DFT results

At the optB88-vdW//rev-vdW-DF2 level, the elementary step HCOOH* → COOH* + H* on CH2CHCH2-covered Ir(211) with 1.8 preadsorbed CH2CHCH2 per nm² (1.09 nm² cell) (remark: the same calculation in rev-vdW-DF2 missed its lab check on clean surfaces' barriers; any barrier to entering the layer is left out) shows a transition-state level on the energy profile, with the gas-phase reactant as zero of -0.89 eV. At the rev-vdW-DF2 level, the elementary step (CH3)2NNH2* → CH3N(CH2)NH2* + H* on PF3-covered Ru(0001) with 2.9 preadsorbed PF3 per nm² (1.02 nm² cell) (remark: this method missed its lab check on clean surfaces' barriers; any barrier to entering the layer is left out) shows a transition-state level on the energy profile, with the gas-phase reactant as zero of -1.45 eV. At the rev-vdW-DF2 level, the elementary step SiH(CH3)3* → Si(CH3)3* + H* on CH3-covered Mo(110) with 7.1 preadsorbed CH3 per nm² (1.12 nm² cell) (remark: this method missed its lab check on clean surfaces' barriers; any barrier to entering the layer is left out) shows a transition-state level on the energy profile, with the gas-phase reactant as zero of 0.15 eV. According to r2SCAN+rVV10//rev-vdW-DF2, Ni(CO)4* dissociation to Ni(CO)3* and CO* on Ni–Si-terminated NiSi(111) with an adlayer of 7.8 Ni atoms nm⁻² (1.16 nm² cell) (remark: the same calculation in rev-vdW-DF2 missed its lab check on clean surfaces' barriers; the saddle is mainly another motion than the bond's breaking) has a transition-state level on the energy profile, with the gas-phase reactant as zero of -3.13 eV. According to r2SCAN+rVV10//rev-vdW-DF2, the reaction Rh(C2H4)2(acac)* → Rh(C2H4)2* + acac* on Rh(211) precovered with 5.6 Al per nm² (1.78 nm² cell, acac: acetylacetonate) (remark: the same calculation in rev-vdW-DF2 missed its lab check on clean surfaces' barriers; the slab's lower magnetic state isn't used) has a transition-state level on the energy profile, with the gas-phase reactant as zero of -2.93 eV.